Crystal; Symmetry; Case; Method; Remark; Result
Ba3Bi2Te2S4; R-3m; -; r²SCAN+rVV10; -; ΔE_f -1.47 eV/atom
Hf3Zr2Ge3; Cmcm; -; r2SCAN meta-GGA; -; magnetization M 0.00 μB/atom
Cd2Pb2As3P; C2; (110) surface; r²SCAN+rVV10; -; surface formation energy 0.57 J/m^2
KGe3Te4; Cmmm; (120) surface plane; r²SCAN+rVV10; perhaps lowered by a distortion; surface formation energy 0.18 J/m^2
RbAg3S2; C2/m; -; DD-r²SCANH with spin-orbit coupling; -; difference between the lowest direct and fundamental band gaps (E_dir − E_g) in DD-r2SCANH 0.06 eV
Y2FeCrO6; P2_1/c; -; r²SCANh; -; "calculated direct gap E_g^dir 2.56 eV; calculated E_g (with SOC) 2.54 eV; ρ 5.75 g/cm3; decomposition energy ΔE_d (compound minus competing phases) 7 meV/atom"
U3Ni4Si4; Immm; -; r2SCAN meta-GGA; -; volume 16.6 Å3/atom
PdTe7Se32; P1; (210) surface plane; r²SCAN+rVV10; -; surface formation energy 0.20 J/m^2
Ca5Al9; R-3m; -; r2SCAN meta-GGA; -; "shear modulus of elasticity 37 GPa; tensile modulus 90 GPa"
Rh3Ge4; Pnma; (211) surface plane; r2SCAN meta-GGA; -; surface formation energy 1.30 J/m^2
Y3C; Immm; -; r2SCAN meta-GGA; -; magnetization M 0.00 μB/atom
Ti3VC4; Cmmm; -; r2SCAN meta-GGA; -; "surface energy γ of the lowest-energy face in its most stable termination at the carbon-rich limit 1.60 J/m^2; WF of the most easily formed facet in its most stable termination at the carbon-rich chemical potential limit 4.16 eV"